{"compound": "Ag monomer on Zr(0001)", "method": "r2SCAN+rVV10", "remark": "this method missed its lab check on barriers; the slab's magnetism may be an artefact", "Ea for hopping along the fast-diffusion direction [eV]": 0.065}
{"compound": "amorphous 1:4:1 indium-gallium-zinc oxide", "system": "O atom (bonded to 2 Ga; 2.91 Å from the defect) at an O vacancy (charge 0; the missing O was bonded to 2 Ga and 1 Zn; nearest metals Ga at 1.5 Å, Ga at 1.6 Å, Zn at 2.7 Å, Ga at 3.0 Å and Ga at 3.5 Å)", "method": "LAK on r2SCAN geometries", "remark": "such values missed their lab check; a learned potential made the glass", "¹⁷O NMR quadrupolar coupling parameter C_Q [MHz]": -4.59}
{"compound": "InP (F-43m) with As on 3.12% of the P sites (6.1×10²⁰ cm⁻³)", "system": "periodic array of neutral dopants, at the undoped r2SCAN+rVV10 lattice, no spin-orbit coupling", "method": "TASK on r2SCAN geometries", "remark": "the same calculation in HSE06 missed its lab check", "computed doping-induced band gap change between the host-like band edges [eV]": -0.020}
{"compound": "amorphous In-Zn oxide (In:Zn = 1:2)", "system": "mean spectrum of 8 random O atoms, defect-free, quenched sample 5, 1 eV broadening, energy scale calibrated to ZnO's measured peak", "method": "r2SCAN with half a core hole", "remark": "such values missed their lab check; a learned potential made the glass", "leading-edge position of the O K-edge XAS at σ_abs = 0.25 Mb [eV]": 531.35, "center of mass of the O K-edge XAS spectrum between 528 and 548 eV [eV]": 538.55, "E_peak (O K-edge XAS, peak 1 of 2) [eV]": 534.4, "O K-edge NEXAFS peak energy (2nd peak out of 2) [eV]": 537.7}
{"compound": "vitreous ZnSnO3", "system": "reaction Zn-O + NH3 → Zn-NH2 + H-O of one molecule with one Zn-O bond, on average for 3 bonds taken as representative", "method": "rev-vdW-DF2 on r2SCAN+rVV10 geometries", "remark": "barely checked against measurements; a learned potential made the glass; probably about 0.2 eV too low, to judge by coupled cluster on molecules; the search is unsure in glasses with a metal; at some sites it includes a lasting rearrangement of the glass; at some sites the energy may include a settling of the glass", "transition-state energy relative to the gas-phase molecule and pristine glass [eV]": 1.97}
{"compound": "hydroxylated wurtzite ZnO(0001), with 5.6 bridging OH per nm²", "system": "surface Zn atom (bonded to 4 O, and to F of the adsorbate; 1.0 Å below the adsorbate-free surface's top heavy atom) beside reacted NF3 (split into NO (with O from the slab, on O) and 3 × F (on Zn)), coverage 0.92 per nm²", "method": "r2SCAN ΔSCF on r2SCAN+rVV10 geometries", "remark": "its lab check passed, but had no case like this; the slab has an unscreened polarization field; the slab's own field lowers the top's lines by roughly 0.2 eV against the substrate's; its calibration, in a metal, may not carry over; other products may be lower", "Zn 2p3/2 core-level binding energy (CLBE, from the surface's pre-adsorption vacuum level, aligned to one measured peak) [eV]": 1024.09}
{"compound": "the reaction Rh(C2H4)2(acac)* → Rh(C2H4)2* + acac* on Rh(111) precovered with 5.7 NH per nm²", "system": "1.57 nm² cell, acac: acetylacetonate", "method": "harmonic transition-state theory on optB88-vdW//rev-vdW-DF2", "remark": "the same calculation in rev-vdW-DF2 missed its lab check on clean surfaces' barriers; the barrier may be far too high, as the path may not begin at the reactant's lowest pose; any barrier to entering the layer is left out; may be too fast, as any rise to the separated fragments isn't counted", "log10 of the reactive uptake coefficient at 300 °C, excluding site blocking by the layer": -4.5}
{"compound": "adsorbate-free TiN(100)", "system": "ordered monolayer of the sulfonic acid C18H38O3S (R-SO3H → RSO3* + ½ H2, R = octadecyl), molecular coverage 3.2 nm⁻², 2 per periodic cell", "method": "optB88-vdW on rev-vdW-DF2 geometries", "remark": "this kind of calculation missed its lab check; such changes were mostly too negative; noisy by about 0.05 eV", "ΔWF upon coating [eV]": 0.56}
{"compound": "the aqueous cleavage of the In-N bond of InCl2(H2O)-NHIn(OH)2(H2O) (a cluster model of InN) by HF", "system": "3 further explicit waters, etchant at 1 mol/L, a path on which the metal first binds the new group", "method": "ωB97M-V/SMD//B3LYP-D4", "remark": "this method missed its lab check; the change with temperature is unreliable; the metal has fewer neighbors than in many solids, so may react far more easily than its film; the metal may hold too few waters; ωB97M-V's barriers on metals are below measured ones; forms with a further bridge, which can be much lower, were left out", "free energy of activation ΔG_act (80 °C, max. rise from reactants or any prior minimum) [kJ mol⁻¹]": 55.7, "log10 k (Eyring, per bond, k in s⁻¹, 80 °C, 1 M etchant)": 4.6}
{"compound": "shorted ferroelectric capacitor with P4mm PbTiO3(001) meeting the terminal Co plane of CoAl(001) at both interfaces", "system": "16 cation planes thick, ending in TiO2 below and PbO above, CsCl-type CoAl strained to fit the film, abrupt single-domain model, at the bottom electrode", "method": "r2SCAN+rVV10", "remark": "this method missed its lab check; carriers spilled into the film in r2SCAN+rVV10, so barriers and fields reflect a pinned band edge, not the interface; sensitive to spin; includes any change in the interface's bonding", "ΔφBn on switching P from pointing toward the electrode to pointing away from it [eV]": 1.22, "effective screening length of the electrodes [angstrom]": 0.073}
{"compound": "surface reaction HCHO_ads → HCO_ads + H_ads on Ir(111) with 2.9 × 10¹⁴ cm⁻² of preadsorbed CH2CHCH2", "system": "in-plane cell area 1.03 nm²", "method": "harmonic transition-state theory on RPBE//rev-vdW-DF2", "remark": "the saddle is mainly another motion than the bond's breaking", "lg(k_fwd/s⁻¹) at 200 °C": 11.5, "lg(k_fwd/s⁻¹) at 300 °C": 11.6, "lg(k_fwd/s⁻¹) at 400 °C": 11.8, "log10 kb (s⁻¹ per site, unit coverages) at 300 °C": 6.0}
{"compound": "2H-MoSe2", "system": "interstitial Ar atom", "method": "DD-RSH-CAM", "remark": "a lower state may be missing; this method missed its lab check", "stable dopant charge state q (the only one) [e]": 0.00}